{"formula": "YScSi2O7", "sg": "C2, #5", "case": "Al on the Si site, 1 out of 6", "xc": "DFT (r2SCAN)", "substitutional energy [eV]": 2.68}
{"formula": "GaTe", "case": "Sb substituting for Te in a sheet, 1 in 18", "xc": "DFT-PBE", "substitutional energy [eV]": 1.34}